Computed values

| Crystal | Symmetry | Case | Theory | Remark | Result |
|---|---|---|---|---|---|
| gas-phase reaction [Ga(NH2)3]2 → 2 Ga(NH2)3 | - | - | ωB97M(2)//PBE0-D3(BJ) | not checked against measurements | ΔH_diss at 298 K 160.6 kJ mol⁻¹ |
| C | Fd-3m | Hg on C's site, in its lowest form at each charge | DD-r²SCAN | - | relaxation volume of the defect with charge -1, electron chemical potential at the VBM 17.3 Å^3; trace of the relaxation volume tensor for q = -1, EF at the CBM 16.4 Å^3; strain derivative of the defect formation energy, dE_f/dε, for biaxial tension in the (001) plane, q = -1, EF at the VBM -903 meV/%; strain derivative of the defect formation energy for uniaxial stress along [110] (tensile strain positive), charge state -1, EF at the VBM, minimum over defect orientations -496 meV/%; maximum strain derivative of the defect formation energy over orientations, uniaxial tension along [110], charge state -1, Fermi level at the VBM -399 meV/% |
| 3C-SiC | F-43m, No. 216 | Ba_C center, +4 charge state, excluding phonon scattering by free carriers | r²SCAN + T-matrix and Boltzmann transport | this method missed its lab check on dopants that give free carriers; the defect's scattering is probably a little low | kL (300 K, defect conc. 1e17 cm⁻³) 501 W/m·K; lattice thermal conductivity κL (300 K, 1e18 defects/cm³) 480 W/m·K; phonon thermal conductivity at 300 K and a defect density of 1 × 10¹⁹ cm⁻³ 371 W/m·K; lattice thermal conductivity at 300 K for a defect concentration of 1 × 10²⁰ cm⁻³ 151 W/m·K |
| elementary step SiFI* → SiI* + F* on Si-terminated MoSi2(10-11) (hexagonal phase) | - | - | optB88-vdW//rev-vdW-DF2 | the same calculation in rev-vdW-DF2 missed its lab check; the surface itself rearranges | forward activation barrier from the adsorbed reactant 0.57 eV |
| dissociative (e,2e) reaction of gas-phase GeH2FCl leading to neutral GeH2Cl and the F⁺ ion | - | - | CCSD(T)//ωB97X-D3(BJ) | not checked against measurements | thermodynamic threshold energy at 0 K 22.77 eV |
| Pca21-phase HfO2 doped with 12.5% Gd and 6.25% Ge (cation-site basis) and containing 3.12% compensating O vacancies (O-site basis) | - | fully relaxed (zero stress), one Hf26Gd4Ge2O62 SQS realization, single ferroelectric domain, Voigt axes 1 ∥ long lattice vector and 3 ∥ P counted from fluorite | HSE06 hybrid DFT | not checked against measurements | 33 component of the piezoelectric strain tensor d -1.1 pm/V; 31 component of the piezoelectric strain tensor d -0.5 pm/V; 32 component of the piezoelectric strain tensor d -1.2 pm/V; 15 component of the piezoelectric strain tensor d 2.6 pm/V; 24 component of the piezoelectric strain tensor d 14.2 pm/V; effective piezoelectric coefficient d33,f of a clamped film along c -1.65 pm/V |
| bare Mo(110) | - | reaction HfCl4 → HfCl3* + Cl* at a full inhibitor layer of acetylacetone (enol) (bound by Hacac → C5H7O2* + ½ H2; 3.3 per nm²), less one molecule per cell,, 1.54 nm² cell | r²SCAN+rVV10 | not checked against measurements | ΔE‡ relative to the separated reactants -1.46 eV; activation energy Ea referenced to the adsorbed state 0.08 eV; change in transition-state energy due to the inhibitor (inhibited − uninhibited, most favorable site on each) 1.72 eV; adsorbed-product state energy with respect to the isolated reactants -1.74 eV |
| layered hexagonal phase of AlN with a gadolinium cation fraction of 8.33%, constrained to stay flat | - | pinned to the wurtzite polymorph's (0001) surface mesh, biaxial in-plane strain of +3%, cation disorder from a single Al44Gd4N48 SQS | r2SCAN meta-GGA | not checked against measurements | a lattice parameter 3.268 angstrom; lattice parameter c 4.403 angstrom |
| nitrogen vacancy near the SiO2/GaN(1-100) interface | - | at a depth of 0.6 Å in the GaN from interface 2, with 3 Ga + 1 Si as nearest neighbors | HSE06 hybrid DFT | one site in one model; the defect moves or rebonds away from this site | total spin moment in charge state +2 1 μB; shortest interatomic distance across the vacant site, Si-Ga, for charge state q = +2 3.10 angstrom; highest Hirshfeld atomic spin density, on Ga, q = +2 0.55 μB |
| electron-impact ion-pair formation from gas-phase GeFI2 giving GeI2⁺ and F⁻ | - | - | ωB97M-V//ωB97X-D3(BJ) | not checked against measurements | thermodynamic threshold energy at 0 K 9.07 eV |
| low-density a-InGaZnO4 model with ρ = 5.24 g·cm⁻³ | - | O atom (neighbours Ga at 1.91 Å (which has 4 O), Zn at 2.04 Å (4 O), In at 2.19 Å (6 O), In at 2.34 Å (4 O); 2.81 Å from the defect) at an O vacancy (charge +1; the missing O was bonded to 1 In, 1 Ga and 2 Zn; nearest metals In at 1.9 Å, Zn at 2.3 Å, Zn at 2.4 Å, Ga at 2.7 Å and Zn at 3.6 Å) | LAK on r²SCAN geometries | a learned potential made the glass; this form is never the stable one in HSE06 | s-channel spin population in the atom's projector augmented-wave sphere 0.011 electrons; on-site p spin magnetisation within the PAW radius 0.048 electrons |
| cubic CoSi | P2_13, No. 198 | Si_Co center | r²SCAN + dilute-defect thermodynamics | not checked against measurements; may not be converged with the cell's size | low-T effective defect formation energy, E_f^eff, for the on-stoichiometry crystal 3.70 eV |